Calculated properties

crystal	system	functional	remark	E_des of the etch product [eV]
(10-14)-oriented MgCl₂ surface	reaction Mg(dmae)2* → Mg vacancy + Mg(dmae)2(g) (dmae = 2-dimethylaminoethoxide) at a top Mg atom (originally bonded to 5 Cl), 1.56 nm² cell	r2SCAN+rVV10	not checked against measurements	4.73
(001)-oriented SnF₄ surface	reaction Sn(OH)3* + F* → Sn vacancy + SnF(OH)3(g) at a top Sn atom (originally bonded to 6 F), 1.65 nm² cell	rev-vdW-DF2//r2SCAN+rVV10	not checked against measurements	4.30
(01-12) CrF₃ at the fivefold site	reaction Cr(Me2amd)* + 2 F* → Cr vacancy + CrF2(Me2amd)(g) (Me2amd = N,N'-dimethylacetamidinate) at a top Cr atom (originally bonded to 5 F), 1.27 nm² cell	HSE06-D3(BJ)//r2SCAN+rVV10	not checked against measurements; includes a rearrangement of the surface	6.73
MnCl2(10-14)	reaction Mn(SCH3)2* → Mn vacancy + Mn(SCH3)2(g) at a top Mn atom (originally bonded to 5 Cl), 1.58 nm² cell	RPBE//r2SCAN+rVV10	not checked against measurements	1.33